## Si(100)-(2×1), with one H on each dimer atom, reaction Si-H* + Zr(NMe2)4 → Si-Zr(NMe2)3* + HNMe2 (ligand exchange on a hydrogen-ended surface), 1.18 nm² cell
RPBE//r2SCAN+rVV10 results
remark: not checked against measurements
energy barrier measured from the adsorbed state: 0.54 eV
saddle-point energy relative to the separated reactants: 1.05 eV
reverse barrier height with respect to the products in their adsorbed state: 0.02 eV
max(E_j − E_i) over all states i and later states j of the reaction path, including the desorbed state: 1.05 eV

## amorphous SiO2 with 4.1 OH per nm², etch step (*O)3Si(OH) + HF(g) + MeOH(g) → (*O)3SiF + CH3OH(g) + H2O(g) (HF replacing OH, with MeOH as the proton's relay), at a site where one Si atom starts bonded to O at 1.59, O at 1.61, O at 1.64, O at 1.65 Å, 1.45 nm² cell
rev-vdW-DF2//r2SCAN+rVV10 results
remark: r2SCAN+rVV10 missed its lab check on barriers; one patch of a glass that a learned potential made; one site of one small amorphous model; the surface is metastable, as it has a lower form
energy barrier from the adsorbed state: 0.96 eV
transition-state energy vs. reactants at infinite separation: -0.50 eV
energy barrier of the back reaction from the adsorbed products: 0.34 eV

## otherwise clean Ge(001)-2×1, with its top layer of Si, reaction H* + H* → H2(g) (recombinative desorption) at neighbouring atoms of two dimers in one row (Si-H and Si-H), 2.56 nm² cell
r2SCAN+rVV10 results
remark: this method missed its lab check on barriers; a bare dimer is flat rather than buckled in some state; a state with two lone dangling bonds may have a lower, spin-polarized form
activation barrier: 2.27 eV
reverse barrier height with respect to the products in their adsorbed state: 0.20 eV

## bare monoclinic HfO2(001), etch step HBr(g) → Br (on 2 Hf) + H (on 1 O) (HBr splitting its H-Br bond, starting over Hf and O), 1.06 nm² cell
r2SCAN+rVV10 results
remark: not checked against measurements; no saddle was found; the surface is metastable, as it has a lower form
activation energy referenced to the starting configuration of the path: 0.00 eV

## amorphous Si3N4 with 4.3 F and 4.3 NH per nm², reaction N-H* + HfCp(NMe2)3 → N-Hf(C5H5)(NMe2)2* + HNMe2 (HfCp(NMe2)3 = (cyclopentadienyl)tris(dimethylamido)hafnium), 1.16 nm² cell
rev-vdW-DF2//r2SCAN+rVV10 results
remark: r2SCAN+rVV10 missed its lab check on barriers; crowded by its periodic images; its edge-sharing tetrahedra may be unusually reactive; one patch of a glass that a learned potential made; other bonds change too; the adsorbed molecule has a nearly broken bond; the slab has a lower form
reaction barrier from the adsorbed state: 0.64 eV